Simulation summary

r2SCAN+rVV10 run on BCl3 adsorbed on fluorinated α-Al2O3(1-102), with 8.2 terminal F and 8.2 bridging F per nm², coverage 0.82 per nm², intact (remark: the surface is metastable, as it has a lower form; a bond of the surface opens) finished: shortest bond from adsorbate Cl to surface Al = 2.37 Å, largest change in B-Cl bond length on adsorption = 0.102 Å